DFT results

triclinic Hf2N2O (No. 1) was studied in HSE06, where its calculated smallest direct gap equals 3.27 eV, its calculated band-gap energy (incl. SOC) equals 3.07 eV and its calculated Eg^dir (with SOC) equals 3.25 eV.